Computed values

Ta4CoNi in I422 was studied in revPBE (remark: doubtful: it includes the strain energy of another functional's geometry), where its ΔH<sub>mix</sub> relative to Ta<sub>2</sub>Co (I4/mcm) and Ta<sub>2</sub>Ni (I4/mcm) equals -4.035 meV per atom.